DFT results

## polar orthorhombic HfO2 (space group Pca21), F dopant on an O site paired with a F dopant on an O site, charge -1, spin 1/2, on the O site with 3 Hf at a mean 2.10 Å and the O site with 4 Hf at a mean 2.18 Å, about C1 symmetry, nucleus: O with 3 Hf at 2.02 to 2.18 Å, 2.18 Å from the atom with the most spin
DD-PBE0 on HSE06 geometries results
remark: this charge is never the stable one; the electron may be partly the host's own
isotropic ¹⁷O hyperfine constant A_iso: -13.1 MHz
A_dip(¹⁷O) (A∥ = A_iso + 2A_dip): -3.42 MHz
¹⁷O nuclear quadrupole coupling e²Qq/h: 1.89 MHz
spin density integrated over the atom's Voronoi cell: 0.051 electrons

## α-Al2O3 (space group R-3c), Cr on Al's site, charge +2, spin 1/2, about C1 symmetry, nucleus: O with 3 Al at 1.88 to 2.02 Å and 1 Cr at 1.94 Å, 1.94 Å from the atom with the most spin
DD-PBE0 on HSE06 geometries results
isotropic ¹⁷O hyperfine constant A_iso: 2.19 MHz
A_dip(¹⁷O) (A∥ = A_iso + 2A_dip): 3.76 MHz
¹⁷O nuclear quadrupole coupling e²Qq/h: -3.62 MHz
spin density integrated over the atom's Voronoi cell: -0.009 electrons